Within r2SCAN+rVV10 with HSE06 band edges, C on As's site in alpha-As2Te3 in C2/m (on the 4i site with 3 Te neighbours at a mean 2.67 Å) (remark: a lower state may be missing; this method missed its lab check) is found to have a most positive thermodynamically stable charge state of 1 e.